Computed values

According to DFT (LDA), BaMnSb2 [I4/mmm] has a net magnetic moment μ of 0.00 μ_B/atom.